First-principles data

a-GaZnO (Ga:Zn = 1:2), O atom (bonded to 2 Ga and 1 Zn; 3.27 Å from the defect) at interstitial H (charge -1; as a hydroxyl; nearest metals Ga at 2.4 Å, Ga at 2.5 Å, Zn at 2.8 Å, Ga at 2.8 Å and Zn at 3.3 Å)
functional: r2SCAN
remark: not checked against measurements; a learned potential made the glass; it may ionize in a larger cell; metals trap two of the electrons, and in HSE06 such forms are almost never as stable as charge +1; includes a lasting rearrangement of the glass; without the cell's charged background, about 0.2 eV higher per unit of positive charge; with the core hole its sign may differ
initial-state ΔBE(O 1s) vs. the O mean in the defect-free film: 0.01 eV
initial-state ΔBE(O 1s) vs. the same atom without the defect: 0.06 eV

a-InGaO (In:Ga = 1:5), O atom (bonded to 1 In and 2 Ga; 2.97 Å from the defect) at interstitial H (charge -1; as a hydroxyl; nearest metals Ga at 2.4 Å, Ga at 2.5 Å, Ga at 2.5 Å, Ga at 2.7 Å and Ga at 2.8 Å)
functional: r2SCAN
remark: not checked against measurements; a learned potential made the glass; metals trap two of the electrons, and in HSE06 such forms are almost never as stable as charge +1; without the cell's charged background, about 0.2 eV higher per unit of positive charge; with the core hole its sign may differ
initial-state ΔBE(O 1s) vs. the O mean in the defect-free film: -0.24 eV
initial-state ΔBE(O 1s) vs. the same atom without the defect: -0.56 eV

amorphous In-Ga oxide (In:Ga = 2:1), O atom (bonded to 2 In and 2 Ga; 3.44 Å from the defect) at an O vacancy holding one H (charge -1; as H on metal; the missing O was bonded to 3 In and 1 Ga; nearest metals In at 1.9 Å, Ga at 2.1 Å, In at 2.1 Å, In at 2.6 Å and In at 3.3 Å)
functional: r2SCAN
remark: not checked against measurements; a learned potential made the glass; the structure isn't a minimum in HSE06; it may ionize in a larger cell; metals trap two of the electrons, and in HSE06 such forms are almost never as stable as charge +1; without the cell's charged background, about 0.2 eV higher per unit of positive charge; with the core hole its sign may differ
initial-state ΔBE(O 1s) vs. the O mean in the defect-free film: -0.07 eV
initial-state ΔBE(O 1s) vs. the same atom without the defect: -0.10 eV

amorphous oxide with a metal composition of In:Ga:Zn = 5:1:6, O atom (bonded to 1 In and 3 Zn; to 2 In and 2 Zn without the defect; 2.36 Å from the defect) at an O vacancy holding one H (charge -1; as H on metal; the missing O was bonded to 4 Zn; nearest metals Zn at 1.8 Å, Zn at 1.9 Å, Zn at 2.1 Å, Zn at 2.1 Å and Ga at 3.5 Å)
functional: r2SCAN
remark: not checked against measurements; a learned potential made the glass; it may ionize in a larger cell; metals trap two of the electrons, and in HSE06 such forms are almost never as stable as charge +1; without the cell's charged background, about 0.2 eV higher per unit of positive charge; with the core hole its sign may differ
initial-state ΔBE(O 1s) vs. the O mean in the defect-free film: 0.04 eV
initial-state ΔBE(O 1s) vs. the same atom without the defect: 0.17 eV